Q: What does r2SCAN+rVV10 give for tetragonal AgPS3 in P4_2/mnm, tetragonal?
A: The shear modulus is 3 GPa and the Young's modulus E is 10 GPa.